DFT results

We ran optB88-vdW//r2SCAN+rVV10 on the reaction LaCp3 → C15H14La* + H* (by C-H scission, with the H going to the surface's N; LaCp3 = tris(cyclopentadienyl)lanthanum) on TiN(100) (clean surface) (1.16 nm² of surface per supercell) (remark: not checked against measurements) and found that its reaction energy (from the separated reactants to the adsorbed products) is -0.49 eV.

When the reaction Mo(cht)(CO)3 → C10H7MoO3* + H* (by C-H scission; Mo(cht)(CO)3 = tricarbonyl(cycloheptatriene)molybdenum) at a full inhibitor layer of butanal (bound by butanal → C4H7O* + ½ H2; 4.0 per nm²), less one molecule per cell, on bare W(110) (1.48 nm² cell) is calculated with rev-vdW-DF2//r2SCAN+rVV10 (remark: not checked against measurements; no path to this product was searched; the inhibitors move aside, over an unknown barrier), the reaction energy (from the separated reactants to the adsorbed products) is -0.98 eV.